HSE06 on r2SCAN+rVV10 geometries gives the Hf_Zr point defect in Pca21-Hf0.5Zr0.5O2, located at the 90° domain wall (head-to-tail configuration, wall plane (011)) (a twin that exchanges b and c, by the operation (a,c,b), cations ordered in planes that alternate along a, charge 0, defect at (0.5, 0.5, 0) of the non-polar parent's cell, one defect per 75 Å² of wall, wall moving with oxygen staying in its cation tetrahedron) (remark: not checked against measurements) an energy barrier for the domain wall to step through the defect in the easier direction of 0.025 eV, a ΔE‡ of the domain-wall step through the defect, harder direction of 0.061 eV, an overall activation energy for the domain wall to cross the defect, easier direction of 0.069 eV, a highest overall energy barrier for domain-wall motion past the defect in the harder direction of 0.070 eV and a domain-wall motion barrier without the defect, for the same wall area of 0.041 eV.

r2SCAN on r2SCAN+rVV10 geometries predicts that Sc in place of Al at the 180° domain wall on (10-10) in wurtzite AlN (the zigzag inversion boundary IDB*, at -2% biaxial strain across the polar axis, charge 0, one defect per 92 Å² of wall, wall moving held flat) (remark: not checked against measurements) has an energy barrier for the domain wall to step through the defect in the easier direction of 3.867 eV, a ΔE‡ of the domain-wall step through the defect, harder direction of 3.919 eV, an overall activation energy for the domain wall to cross the defect, easier direction of 3.929 eV, a highest overall energy barrier for domain-wall motion past the defect in the harder direction of 3.952 eV and a domain-wall motion barrier without the defect, for the same wall area of 3.798 eV.